Calculated properties

compound, symmetry, system, method, remark, result
"Ge(111), with one H on each top Ge atom", -, "ordered monolayer of the alkene C12H7F17 (Ge-H* + R-CH=CH2 → Ge-CH2CH2R*, R = 1H,1H,2H,2H-perfluorodecyl), 2.89 molecules per nm², 2 per cell", optB88-vdW on rev-vdW-DF2 geometries, this kind of calculation missed its lab check; such changes were mostly too negative, Φ_coated − Φ_uncoated (step in E_vac at zero band bending) 0.56 eV
outward migration of N at the FM Co(0001) surface, -, "least strongly bound atom of the N adlayer (4.2 nm⁻², 2 per cell), from its lowest-energy site within 2.15 Å below the surface to its lowest-energy adsorption site, other adatoms remaining on the surface", BEEF-vdW + harmonic transition-state theory on rescaled rev-vdW-DF2 geometries and vibrations, not checked against measurements; a lower route may have been missed, log₁₀(k/s⁻¹) at 200 °C 7.9; log₁₀(k/s⁻¹) at 300 °C 8.8; log₁₀(k/s⁻¹) at 400 °C 9.4
Zn_Al near the a-Al2O3/a-InGaZnO4 interface, -, "at a depth of 0.9 Å in amorphous Al2O3 from interface 1, 4-fold coordinated by O", r2SCAN, one site in one model; includes a wider rearrangement of the stack; involves a charge at which the stack's own anions bond to each other; not converged with the cell's size; the same calculation in HSE06 missed its lab check, effective correlation energy U_eff at charge state 0 0.12 eV
the aqueous cleavage of the Si-N bond of SiF3-N(SiH3)2 (a cluster model of silicon nitride) by water, -, "6 further explicit waters, in pure water, associative path", LC-ωPBE-D3(BJ)/SMD//B3LYP-D4, this method missed its lab check; the change with temperature is unreliable; the vibrations don't confirm a saddle; ωB97M-V's Si-N barriers are far below those from measured etch rates, log10 of the Eyring rate constant per bond (s⁻¹) in pure water at 80 °C 6.0; log10 of the Eyring rate constant per bond (s⁻¹) in pure water at 160 °C 5.7
amorphous indium gallium zinc oxide with an atomic ratio of In:Ga:Zn = 1:3:6, -, "Zn atom (bonded to 4 O; 3.77 Å from the defect) at an O vacancy holding one H (charge +1; as H on metal; the missing O was bonded to 1 Ga and 2 Zn; nearest metals Zn at 1.8 Å, Ga at 1.8 Å, Ga at 2.8 Å, Zn at 2.9 Å and Zn at 3.4 Å)", HSE06 on r2SCAN geometries, such values missed their lab check; a learned potential made the glass, ⁶⁷Zn quadrupole coupling C_Q (eQV_zz/h) -19.6 MHz
isolated Mg adatom on clean β-Si3N4(0001), -, unreacted with the surface, rev-vdW-DF2, "the same calculation in r2SCAN+rVV10 missed its lab check; the intact adatom is only metastable; the surface is metastable, as it has a lower form", E_bind vs. free atom (> 0 if bound) 2.87 eV
reaction NiCp(NO)(g) + 5/2 [AlH(CH3)2]2(g) → NiAl(s) + AlCp(g) + 3 Al(CH3)3(g) + HCHO(g) + 3 H2(g) + 1/2 N2(g), -, -, CCSD(T) with measured sublimation enthalpies and rev-vdW-DF2's formation energy of the solid, -, heat of reaction at 298 K (ΔH) -0.07 eV
α-cristobalite SiO2(101) with 4.9 single silanols per nm², -, "band of the twist of CH2 bonded to C and Mo (mixed with the rock of CH3 bonded to C; one mode per cell) at the reacting site after the step O-MoCl4* + BEt3 → O-MoEtCl3* + BEt2Cl (earlier: MoCl5 binds at O-H and loses Cl as HCl), 1.6 nm² cell", rev-vdW-DF2, such values missed their lab check in r2SCAN+rVV10; the product may have lower forms, harmonic vibrational wavenumber ν̃ 858 1/cm
diamond cubic Si, Fd-3m, "Bi on Si's site next to Te on Si's site, charge 0, spin 1/2, about C3v symmetry, nucleus: Si with 4 Si at 2.34 to 2.36 Å, 5.74 Å from the atom with the most spin, mean of 3 alike", HSE06, probably depends on the cell's size; the isotropic part lacks core polarization, ²⁹Si a_iso -21.6 MHz; ²⁹Si dipolar hyperfine coupling T (A∥ = a_iso + 2T) -0.34 MHz
ScAl7N8, Cm, "Re on Al's site, an ordered alloy, on the 2a site with 4 N neighbours at a mean 1.91 Å", r2SCAN, this charge state isn't settled, "shortest Re–N bond length, q = +1 1.96 Å; displacement of Re from the lattice site in charge state +1 0.36 Å; shortest Re–N bond length, q = 0 1.98 Å; displacement of Re from the lattice site in charge state 0 0.40 Å; shortest Re–N bond length, q = -1 1.96 Å; displacement of Re from the lattice site in charge state -1 0.44 Å"
gaseous InMe2(iPr-amd), -, "name: (N,N'-diisopropylacetamidinato)dimethylindium", ωB97M-V without VV10//ωB97X-D3(BJ), not checked against measurements, mean static electronic polarisability 26.4 Å^3
V_O near the HfO2/GaN(0001) interface, -, "depth 3.3 Å in a-HfO2 from interface 1 with the Ga face (0001) of GaN, site with 4 Hf neighbours, E_F = E_V(GaN), referenced to isolated O2 molecules", r2SCAN, one site in one model; not converged with the cell's size; not checked against measurements, E_form(q = 0) 6.68 eV; E_form(q = -2) 12.87 eV
BaF2(111), -, "reaction Ba(OCH3)* + F* + Si(CH3)3(OCH3)(g) → Ba(OCH3)2* + SiF(CH3)3(g) at a top Ba atom (originally bonded to 7 F), 1.48 nm² surface cell", r2SCAN+rVV10, not checked against measurements, reaction energy of the ligand's uptake 0.33 eV
"one Nb atom on suspended single-layer 1H-MoTe2 with two vertically aligned Te vacancies, one per face", -, "as adsorbed, periodic sheet model with 61 atoms", HSE06+rVV10 on r2SCAN+rVV10 geometries, -, highest occupied eigenvalue aligned to the electrostatic vacuum potential on the atom's side -4.97 eV; LUMO energy relative to the vacuum level on the atom's side -3.87 eV
amorphous In-Ga oxide (In:Ga = 1:2), -, "O atom (bonded to 2 In and 1 Ga; 2.94 Å from the defect) at an O vacancy (charge 0; the missing O was bonded to 1 In and 2 Ga; nearest metals In at 1.6 Å, Ga at 1.7 Å, Ga at 2.4 Å, Ga at 3.2 Å and Ga at 3.7 Å)", r2SCAN, such values missed their lab check; a learned potential made the glass, oxygen-17 quadrupolar coupling C_Q 5.69 MHz; quadrupolar asymmetry 0.19
ZrSSe (S-Zr-Se from the top) on ZrS2 halfway between AbC AbC and AbC BcA stacking, -, "stacking written from the bottom layer up, anion sites capitalized, lattice mismatch fully accommodated by strain", optB86b-vdW, not checked against measurements, electrostatic potential of the top vacuum region relative to the bottom one 43.0 mV
zinc-blende cadmium telluride, -, "Cl_Te–As_Te pair, charge 0, atom: Cd with 1 As at 2.54 Å and 2 Te at 2.82 Å, 2.5 Å from the defect", HSE06 ΔSCF on r2SCAN geometries, "such values missed their lab check, which had only other elements", Cd 3d core-level shift relative to the perfect crystal 0.02 eV
copper (Cu), #225, "substitutional Co-S pair (both on Cu sites), supercell of 108 sites, pair distance 4.39 Å, ideal sites 4.37 Å apart, 2 shared host neighbours", PBEsol on rescaled r2SCAN geometries, the same calculation in r2SCAN missed its lab check on indium's pairs in Cu and Ag, pair binding energy (positive when binding is favorable) 0.042 eV
aqueous cleavage of the Si-N bond of Si(SiH3)2(NH2)-NHSiH3 (a cluster model of silicon-rich nitride) by water (helped by H3PO4), -, "extra explicit waters: 3, etchant: 1 M, mechanism: associative", ωB97M-V/C-PCM//B3LYP-D4, this method missed its lab check, "free energy ΔG of the fourth reaction intermediate referenced to infinitely separated reactants (adduct, 25 °C) -8.2 kJ/mol; ΔG(TS5, Si-O breaking) at 25 °C relative to separated reactants 21.9 kJ/mol; Gibbs free energy at 25 °C of adduct intermediate Int5 referenced to the infinitely separated reactants 1.5 kJ/mol; Gibbs free energy of the product complex relative to the separated reactants at 25 °C -20.4 kJ/mol"
bare monoclinic HfO2(-111), -, "reaction TaCl5 → TaCl4* + Cl* (dissociative adsorption), 1.31 nm² supercell", r2SCAN+rVV10, not checked against measurements, initial-state adsorption energy ΔE_ads (negative if energetically favourable) -3.53 eV; final-state energy referenced to the separated reactants -3.72 eV; reaction energy from separated reactants to product at the most stable site found -3.94 eV
clean (1-102) face of α-Al2O3, -, "recoil ejection of O from the surface, individual trajectory of oxygen recoiling perpendicularly outward from 0.92 Å below the slab's highest atom, initial kinetic energy 13.66 eV, 4 O–Al bonds to the surface, 0 K, 1.22 nm² cell", r2SCAN molecular dynamics, -, restoring force on O at 4.26 fs 3.75 eV/Å; restoring force on O at 8.84 fs 4.65 eV/Å; restoring force on O at 13.08 fs 4.78 eV/Å; restoring force on O at 18.97 fs 3.80 eV/Å; restoring force on O at 26 fs 2.23 eV/Å; restoring force on O at 32.81 fs 2.12 eV/Å
gas-phase protonolysis Al(CH3CH(CH3)O)(CH3)2 + CH3CH2OH → Al(CH3CH2O)(CH3)2 + CH3CH(CH3)OH, -, -, PW6B95-D3(BJ)//ωB97X-D3(BJ), the same calculation in ωB97M-V missed its lab check on activation energies; the saddle lies below the separated products, "ΔH‡ (298 K, singlet path, vs. separated reactants) -63.4 kJ/mol"
α-quartz GeO2, P3121, "Al on Ge's site next to interstitial H, charge +1, spin 1/2, about C1 symmetry, nucleus: Ge with 4 O at 1.73 to 1.75 Å, 4.02 Å from the atom with the most spin", DD-PBE0 on HSE06 geometries, "HSE06, which gave the structure, may spread the hole too far; the isotropic part lacks core polarization", isotropic ⁷³Ge hyperfine constant 2.28 MHz; b(⁷³Ge) (hyperfine tensor with A∥ = a + 2b) -0.13 MHz
reaction Ru(chd)(CO)3* + O* → Ru(cyclo[CH2CHCHCHCHCH])(CO)3* + OH* on Ru(10-15), -, "chd: 1,3-cyclohexadiene", harmonic transition-state theory on RPBE//rev-vdW-DF2, "the barrier may be far too high, as the path may not begin at the reactant's lowest pose", "log10 of the forward rate coefficient in s⁻¹ per surface site at 200 °C, for unit coverages of the reactants -7.8; log10 of the forward rate coefficient in s⁻¹ per surface site at 300 °C, for unit coverages of the reactants -4.3; log10 of the forward rate coefficient in s⁻¹ per surface site at 400 °C, for unit coverages of the reactants -1.9"